Computed values

1. GeSb2Zr6 (space group P-62c): PBEsol (remark: doubtful: a label or description may not fit the structure that was computed) configurational energy relative to the ordered P-62m structure containing 50% unlike pairs 78.21 meV atom⁻¹